Calculated properties

## (110) WSb2S surface [C2/m], 6.3 Å slab
DFT-PBEsol results
electronic density of states near the Fermi level (within about 0.2 eV): 0.445 states/eV per atom

## beryllium diphosphide [C2/c], Co substituting for P (Co_P) (site 1 of 5), 1 out of 48
DFT-PBEsol results
substitution energy E_sub: 2.44 eV

## Al6PAs3Sb2 [Pm]
DFT-PBEsol results
E_form: -0.32 eV/atom

## (100) Mn2CoAl2B2 surface [Cmmm], 5.7 Å slab
DFT-PBEsol results
calculated energy gap: 0.00 eV

## BaPdO3 [C2/m], (100) surface, 19.5 Å film
DFT (r2SCAN) results
calculated energy gap: 1.74 eV

## (001) Ni2SnAs surface [Pmmn], 13.0 Å slab
hybrid DFT (HSE06) results
electronic density of states near the Fermi level (within about 0.2 eV): 0.367 states/eV per atom

## TaNiSi [R-3m]
HSE12s results
electronic density of states near the Fermi level (within about 0.2 eV): 0.400 states/eV per atom

## Li2MoOF5 [Cm], neutral F interstitial (F_i), calculated in a cell of 27 atoms
hybrid DFT (HSE06) results
calculated energy of the lowest unoccupied state relative to the highest occupied state: 2.704 eV
net magnetic moment of the simulation cell (spin only): 2 μ_B
maximum spin magnetic moment on a single atom: 0.545 μ_B

## Ta7WC4 [Pm], vanadium substituting for Ta (site 5 of 7), 1 out of 14
hybrid DFT (HSE06) results
substitution energy E_sub: 0.50 eV

## Ti3Ta2NbRu6 [I4mm], neutral Ti-on-Ru antisite (Ti_Ru) (site 2 of 3), calculated in a cell of 24 atoms
DFT (r2SCAN) results
mean outward displacement of first-shell atoms from the defect site: -0.010 angstrom
maximum displacement of a host atom from its unrelaxed position: 0.030 angstrom

## PtAs [P-3m1], Ni substituting for Pt, 1 in 18
DFT (r2SCAN) results
cell parameter a: 3.834 angstrom
unit-cell edge length c: 6.042 angstrom
doped-site bond distance d_avg, averaged over the 3 nearest neighbours: 2.305 angstrom
per-atom volume change ΔV/V_0: -0.888 %

## InGa3PSb3 [Amm2], Se substituting for Sb (Se_Sb) (next to 3 Ga and 1 In), 1 out of 12
DFT-PBEsol results
calculated energy of the lowest unoccupied state relative to the highest occupied state: 0.000 eV